crystal & space group & theory & remark & result \\
\hline
MgTi2O4 & Imma & r²SCAN+U & - & isochoric specific heat at 298 K 0.718 J/(g K) \\
Cl4 Cs2 I2 Pd1 & No. 139 & r²SCAN + spin-orbit coupling & The undoped crystal's own electrons and holes change the coefficient by 10 μV/K or more up to 10¹⁸ per cm³ at 600 K and up to 10¹⁹ at 900 K, and the second set's often at heavier doping and lower temperature too. Those values, of which some even have their sign reversed, hang on the gap, and on giving electrons and holes the same relaxation time. r2SCAN usually makes a gap too narrow. HSE06 gives these bands a gap of 1.30 eV & undoped conductivity over relaxation time (600 K) 0.020 ×10¹⁸ per Ω m s; undoped conductivity over relaxation time (900 K) 0.36 ×10¹⁸ per Ω m s \\